Computed values

zinc indium selenide ZnIn2Se4 (P-42m, tetragonal)
functional: r²SCAN+rVV10
one-dimensional r.m.s. amplitude of vibration of zinc atoms at 298 K: 0.125 angstrom
one-dimensional r.m.s. amplitude of vibration of indium atoms at 298 K: 0.114 angstrom
one-dimensional r.m.s. amplitude of vibration of selenium atoms at 298 K: 0.113 angstrom

intermetallic MgSnBi2 (I-42d, tetragonal)
functional: r²SCAN+rVV10
one-dimensional r.m.s. amplitude of vibration of magnesium atoms at 298 K: 0.180 angstrom
one-dimensional r.m.s. amplitude of vibration of tin atoms at 298 K: 0.153 angstrom
one-dimensional r.m.s. amplitude of vibration of bismuth atoms at 298 K: 0.158 angstrom

zinc iridium selenide ZnIr2Se4 (Fd-3m, cubic)
functional: DFT-r2SCAN
one-dimensional r.m.s. amplitude of vibration of zinc atoms at 298 K: 0.095 angstrom
one-dimensional r.m.s. amplitude of vibration of iridium atoms at 298 K: 0.062 angstrom
one-dimensional r.m.s. amplitude of vibration of selenium atoms at 298 K: 0.070 angstrom

ErSeI (Pmmn, orthorhombic)
functional: r²SCAN+rVV10
one-dimensional r.m.s. amplitude of vibration of erbium atoms at 298 K: 0.108 angstrom
one-dimensional r.m.s. amplitude of vibration of selenium atoms at 298 K: 0.108 angstrom
one-dimensional r.m.s. amplitude of vibration of iodine atoms at 298 K: 0.148 angstrom

CuIrSiS4 (Imma)
functional: DFT-r2SCAN
one-dimensional r.m.s. amplitude of vibration of copper atoms at 298 K: 0.093 angstrom
one-dimensional r.m.s. amplitude of vibration of iridium atoms at 298 K: 0.054 angstrom
one-dimensional r.m.s. amplitude of vibration of silicon atoms at 298 K: 0.070 angstrom
one-dimensional r.m.s. amplitude of vibration of sulfur atoms at 298 K: 0.065 angstrom

Cs2Sn(IO3)6 (R-3, rhombohedral)
functional: DFT-r2SCAN
one-dimensional r.m.s. amplitude of vibration of cesium atoms at 298 K: 0.125 angstrom
one-dimensional r.m.s. amplitude of vibration of tin atoms at 298 K: 0.093 angstrom
one-dimensional r.m.s. amplitude of vibration of iodine atoms at 298 K: 0.102 angstrom
one-dimensional r.m.s. amplitude of vibration of oxygen atoms at 298 K: 0.139 angstrom

Ba2Co2ClF7 (P21/m, monoclinic)
functional: r²SCAN+U
one-dimensional r.m.s. amplitude of vibration of barium atoms at 298 K: 0.098 angstrom
one-dimensional r.m.s. amplitude of vibration of cobalt atoms at 298 K: 0.088 angstrom
one-dimensional r.m.s. amplitude of vibration of chlorine atoms at 298 K: 0.112 angstrom
one-dimensional r.m.s. amplitude of vibration of fluorine atoms at 298 K: 0.126 angstrom

intermetallic FeNi3 (P63/mmc, hexagonal)
functional: DFT-r2SCAN
one-dimensional r.m.s. amplitude of vibration of iron atoms at 298 K: 0.066 angstrom
one-dimensional r.m.s. amplitude of vibration of nickel atoms at 298 K: 0.064 angstrom

terbium iron gallium germanide Tb4FeGa6Ge6 (Im-3m, cubic)
functional: DFT-r2SCAN
one-dimensional r.m.s. amplitude of vibration of terbium atoms at 298 K: 0.093 angstrom
one-dimensional r.m.s. amplitude of vibration of iron atoms at 298 K: 0.092 angstrom
one-dimensional r.m.s. amplitude of vibration of gallium atoms at 298 K: 0.100 angstrom
one-dimensional r.m.s. amplitude of vibration of germanium atoms at 298 K: 0.092 angstrom

sodium cadmium oxide Na14Cd2O9 (P-3, trigonal)
functional: DFT-r2SCAN
one-dimensional r.m.s. amplitude of vibration of sodium atoms at 298 K: 0.114 angstrom
one-dimensional r.m.s. amplitude of vibration of cadmium atoms at 298 K: 0.091 angstrom
one-dimensional r.m.s. amplitude of vibration of oxygen atoms at 298 K: 0.099 angstrom

CdCl2-type NiCl2
functional: r²SCAN+U+rVV10
one-dimensional r.m.s. amplitude of vibration of nickel atoms at 298 K: 0.101 angstrom
one-dimensional r.m.s. amplitude of vibration of chlorine atoms at 298 K: 0.105 angstrom

barium palladium iridium oxide BaPdIrO6 (P312, trigonal)
functional: DFT-r2SCAN
one-dimensional r.m.s. amplitude of vibration of barium atoms at 298 K: 0.097 angstrom
one-dimensional r.m.s. amplitude of vibration of palladium atoms at 298 K: 0.072 angstrom
one-dimensional r.m.s. amplitude of vibration of iridium atoms at 298 K: 0.072 angstrom
one-dimensional r.m.s. amplitude of vibration of oxygen atoms at 298 K: 0.099 angstrom